Within transition-state theory on r²SCAN+rVV10, the reaction Ru(chd)(CO)3 → Ru(chd)(CO)2* + CO (Ru(chd)(CO)3 = tricarbonyl(1,3-cyclohexadiene)ruthenium) at a full inhibitor layer of acetic acid (bound by AcOH + OH* → C2H3O2* + H2O; 0.7 per nm²) on amorphous SiO2 with a methylated surface, used as a model of SiOCH, having 2.8 Si-CH3 and 1.4 OH per square nanometer (supercell area 1.45 nm², p_gas = 10 Pa) (remark: not checked against measurements; an unconfirmed saddle; one patch of a glass that a learned potential made; the slab may have a lower form; with estimated vibrations) is found to have a log10 of the site-normalised net rate (s⁻¹) at 150 °C, parallel reactions not considered of -12.5, a log10 of the site-normalised net rate (s⁻¹) at 250 °C, parallel reactions not considered of -10.2 and a log10 of the site-normalised net rate (s⁻¹) at 350 °C, parallel reactions not considered of -8.6.